First-principles data

| Compound | Case | Theory | Shortest N-Ge bond length between adsorbate and surface [angstrom] | Largest Zr-N bond length change, adsorbed minus free molecule [angstrom] | Largest Zr-C bond length change, adsorbed minus free molecule [angstrom] | Largest C-N bond length change, adsorbed minus free molecule [angstrom] |
|---|---|---|---|---|---|---|
| ZrCp(NMe2)3 adsorbed on bare Ge(100), with buckled dimers (p(2×2)) | coverage 0.78 per nm², intact | r2SCAN+rVV10 | 2.12 | 0.225 | -0.066 | 0.037 |